First-principles data

[HSE06 hybrid DFT] Ti2TaLi (space group P4/mmm, #123), same cell size and shape as Ti2TaZn: N(E) within ~0.2 eV of E_F = 0.992 states/eV per atom, mean carrier speed at the Fermi energy = 3.220 10⁵ m/s
[DFT (PBEsol)] Ba2Cu3O5 (space group Cmmm): N(E) within ~0.2 eV of E_F = 0.331 states/eV per atom, G_VRH = 47.04 GPa, Young's modulus (Voigt–Reuss–Hill average) = 122.7 GPa, ν_VRH = 0.305, polycrystalline longitudinal sound velocity = 5.198 km s⁻¹, v_t (polycrystal) = 2.756 km s⁻¹
[HSE06 hybrid DFT] PtB3 (space group P-6m2, #187): N(E) within ~0.2 eV of E_F = 0.252 states/eV per atom, mean carrier speed at the Fermi energy = 6.740 10⁵ m/s
[MGGAC] Mo3WN4 (space group P-6m2), +0.8% uniaxial strain along [11-20]: N(E) within ~0.2 eV of E_F = 0.520 states/eV per atom